Calculated properties

amorphous SiO2 with 4.1 OH per nm², reaction [C2H3O2]* + RuCpEt(CO)2 → [C2H3O2]Ru(C5H5)Et(CO)* + CO (RuCpEt(CO)2 = dicarbonyl(cyclopentadienyl)(ethyl)ruthenium) at a full inhibitor layer of acetic acid (bound by AcOH + OH* → C2H3O2* + H2O; 3.4 per nm²), 1.45 nm² cell, gas at 10 Pa / transition-state theory on optB88-vdW//r2SCAN+rVV10 (remark: not checked against measurements; an unconfirmed saddle; one patch of a glass that a learned potential made; the slab has a lower form; with estimated vibrations) / log10 of the rate constant from the adsorbed state in s⁻¹ at 250 °C: -9.7
amorphous HfO2 with 6.7 OH per nm² after the reaction O-H* + Ru(C6H6)(chd) → O-Ru(C6H6)(chd·H)*, reaction Ru(C6H6)(chd·H)* + H2 → Ru(chd·H)(H2)* + C6H6 (with the co-reactant's H-H bond parted), at a gas pressure of 10 Pa, in a 1.19 nm² simulation cell / transition-state theory on rev-vdW-DF2//r2SCAN+rVV10 (remark: not checked against measurements; a lower path may exist; a structure isn't fully relaxed; one patch of a glass that a learned potential made; the saddle may be that of another motion; with estimated vibrations) / log10 of the rate constant from the adsorbed state in s⁻¹ at 250 °C: -2.5
clean tungsten (110) surface, reaction Mo(C6H6)2 → C12H11Mo* + H* (by C-H scission) at a full inhibitor layer of butanethiol (bound by BuSH → C4H9S* + ½ H2; 6.1 per nm²), less one molecule per cell,, at a gas pressure of 10 Pa, in a 1.48 nm² simulation cell / transition-state theory on optB88-vdW//r2SCAN+rVV10 (remark: not checked against measurements; from a constrained structure, not a true saddle; the inhibitors move aside, over an unknown barrier; the reference layer relaxed to a lower form; the top may be a constrained point on the way into the layer; with estimated vibrations) / log10 of the rate constant from the adsorbed state in s⁻¹ at 250 °C: -6.1 / log10 kr (reverse reaction, kr in s⁻¹) at 250 °C: 8.3
bare TiN(100) slab, reaction [C7H8N]* + Ru(tmm)(CO)3 → [C7H8N]Ru(tmm)(CO)2* + CO (Ru(tmm)(CO)3 = tricarbonyl(trimethylenemethane)ruthenium) at a full inhibitor layer of p-toluidine (bound by toluidine → C7H8N* + ½ H2; 5.6 per nm²), less one molecule per cell,, at a gas pressure of 10 Pa, in a 1.78 nm² simulation cell / transition-state theory on rev-vdW-DF2//r2SCAN+rVV10 (remark: not checked against measurements; from a constrained structure, not a true saddle; its electronic state is in doubt; with estimated vibrations) / log10 of the rate constant from the adsorbed state in s⁻¹ at 250 °C: -77.9